Calculated properties

r²SCAN+rVV10 predicts that a wurtzite ZnO(0001) capacitor with short-circuited W(110) electrodes (8 cation planes thick, bcc W strained to fit the film, single domain, at the interface that the polarization points toward) (remark: not checked against measurements; an interface reacted; the film reconstructed here) has an areal density of O(film)–W(electrode) contacts of 13.3 per nm², a d_min(O_film–W_electrode) of 2.03 Å, a mean interfacial bond length between film O and electrode W of 2.12 Å, an areal density of Zn(film)–W(electrode) contacts of 31.0 per nm², a d_min(Zn_film–W_electrode) of 2.66 Å and a mean interfacial bond length between film Zn and electrode W of 2.89 Å.
PBEsol on r²SCAN geometries predicts that La diffusion via vacancies in trigonal tungsten carbide (W2C) (P-31m, trigonal) (at a W lattice site with a paired W vacancy, rich limits bounded by the pure elements or by spontaneously forming vacancies, no competing compounds included) (remark: the same calculation in r2SCAN missed its lab check; diffusion in real samples may be far faster) has an activation energy of diffusion with equilibrium vacancies, W-rich of 3.99 eV and an activation energy of diffusion with equilibrium vacancies, C-rich of 3.88 eV.
r²SCAN with half a core hole gives an O atom (neighbours Zn at 1.93 Å (which has 4 O), Zn at 2.04 Å (4 O), Zn at 2.07 Å (4 O), In at 2.18 Å (5 O)) in In-Zn-O in the amorphous phase (In:Zn at. ratio 1:5) (sample 3, generated by quenching, no defect introduced, smeared by 1 eV, energy axis anchored to the peak position measured for ZnO) (remark: such values missed their lab check; a learned potential made the glass) a photon energy of the 5th of 5 absorption maxima at the oxygen K edge of 545.7 eV.
G0W0@ωB97X-D3(BJ)//ωB97X-D3(BJ) predicts that gaseous CrOBr2 (name: dibromooxochromium) (remark: not checked against measurements) has a binding energy of the occupied level numbered 7 from the HOMO, degenerate sets counted once of 12.2 eV, a binding energy of the occupied level numbered 8 from the HOMO, degenerate sets counted once of 12.8 eV, a binding energy of the occupied level numbered 9 from the HOMO, degenerate sets counted once of 12.9 eV, a binding energy of the occupied level numbered 10 from the HOMO, degenerate sets counted once of 13.3 eV, a binding energy of the occupied level numbered 11 from the HOMO, degenerate sets counted once of 14.8 eV and a binding energy of the occupied level numbered 12 from the HOMO, degenerate sets counted once of 14.9 eV.